Simulation summary

| Compound | Case | Functional | Remark | Infrared intensity per cell for polarization perpendicular to the surface [km/mol] |
|---|---|---|---|---|
| low-cristobalite SiO₂(101) (single-silanol coverage: 4.9 nm⁻²) | band of the symmetric C-H stretch of CH3 bonded to Al (2 modes per cell) at the reacting site after the step O-SiMe3* + AlMe3 → O-AlMe2* + SiMe4 (earlier: SiMe3(NMe2) binds at O-H and loses NMe2 as HNMe2), 1.6 nm² cell | rev-vdW-DF2 | not checked against measurements; the product may have lower forms | 0.4 |